Computed values

Ti6Al2InN3 (C2/m) by LDA (remark: doubtful: it includes the strain energy of another functional's geometry) → ΔHf -1.33 eV atom⁻¹